{"compound": "orthorhombic SrZnPd₄", "space_group": "Cmmm", "method": "r²SCAN", "remark": "doubtful: the cell and its end members may not have kept one structure", "energy relative to the composition-weighted average of SrZn₅ and SrPd₅ in their P6/mmm forms [meV per atom]": -216.5}
{"compound": "SrZn2Pd3", "space_group": "P6/mmm", "method": "DFT-LDA", "remark": "doubtful: it includes the strain energy of another functional's geometry", "energy relative to the composition-weighted average of SrZn₅ and SrPd₅ in their P6/mmm forms [meV per atom]": -355.7}